Computed values

formula; symmetry; case; theory; remark; vacuum work function [eV]
La2ScGe2; P4/mbm; (100) surface, 14.9 Å film; PBEsol; -; 2.58
Ba7Sr4Ca; P-3m1; (10-10) surface, 5.8 Å film; BEEF-vdW; -; 2.51
NiBi2O6; P42/mnm; (001) surface, 9.8 Å film; PBEsol; -; 5.26
Ca3Au4Ge2; C2/m; (110) surface, 8.2 Å film; HSE06; -; 3.42
YbNi4As2(001) slab; P42/mnm, #136; 7.4 Å film; r²SCAN; -; 4.25
CaMg5Ag2(100) slab; Immm, #71; 9.0 Å film; r2SCAN+SOC; -; 3.22
Sr3AgIn; -; (001) film, about 11 Å thick ({110} on the underlying tetragonal axes), with Ga for the outermost In; HISS; -; 2.89
Ta6W5Al(001) slab; Immm, #71; 20.5 Å film; PBEsol; -; 5.01
V2Ni3(001) slab; Cmcm, #63; 8.2 Å film; PBEsol; -; 4.94
Sc2NiGa; -; (110)-oriented film, about 9 Å thick (on the ordered crystal's own axes); PBEsol; -; 3.75
LaAt3; -; At-site Se (2-fold site) in a sheet, 1 in 24; HSE06; -; 5.86
Ni2GaP; -; (010)-oriented film, about 8 Å thick (on the ordered crystal's own axes); PBEsol; -; 4.82
NbS2; P-6m2; sheet, 2 layers; r2SCAN+D3(BJ); -; 6.26
MgLa2Al(110) slab; Fm-3m, #225; 13.5 Å film; r²SCAN; -; 3.31
FePd2Ni6(100) slab; C2/m, #12; 10.2 Å film; vdW-DF-cx; -; 4.14
RuRh(10-10) slab; P-3m1, #164; 9.3 Å film; r²SCAN; -; 4.88
MoNi2Si3(11-20) slab; R3m, #160; 7.5 Å film; PBEsol; -; 4.75
Ti3W3Al2(10-10) slab; R32, #155; 10.2 Å film; optB88-vdW; -; 4.19
Sr2Pd2Ag(100) slab; P4/mbm, #127; 18.5 Å film; r2SCAN+SOC; -; 2.39
MoAs2(010) slab; C2/m, #12; 4.9 Å film; PBEsol; -; 4.76
CoNi2Cu(11-20) slab; R-3m, #166; 3.7 Å film; r2SCAN+rVV10; -; 4.29
MoCoNi2(001) slab; Cmcm, #63; 6.2 Å film; r2SCAN+rVV10; -; 5.18
Mn3Al2B2; Cmmm; (100) surface, 5.7 Å film; mTASK; doubtful: the cells may differ in a second way, such as a distortion that only some of them made, so their differences needn't come from the stated change; 3.71
Co3CuAl2; P4mm; (110) surface, 5.9 Å film; HSE06; -; 4.46